| crystal | space group | theory | remark | result |
|---|---|---|---|---|
| CrTe5 (chromium telluride) | P2/m | r2SCAN meta-GGA | - | interlayer slip barrier per unit area 2.38 meV/Å²; interlayer slip barrier (harder-to-shear interface if there are two) 4.13 meV/Å² |
| Ti-Mn-Cu compound Ti8MnCu3 | P4/mmm | r2SCAN meta-GGA | the magnetic order is undecided | largest site-resolved magnetic moment 3.50 Bohr magnetons; magnetisation μ_0M 0.19 T; modulus of the electron spin polarization P(E_F) 27 %; E(lowest non-FM order) − E(FM) 1 meV per magnetic atom |